{"compound": "Ge3Si", "space_group": "R3m", "system": "(11-20) surface, 9.8 Å film, hydrogen-capped", "method": "PBE+D3", "E_vac − E_CBM [eV]": 3.23}
{"compound": "rhombohedral GaBAs2(11-20) surface", "space_group": "R3m", "system": "7.4 Å film", "method": "RPBE", "E_vac − E_CBM [eV]": 4.26}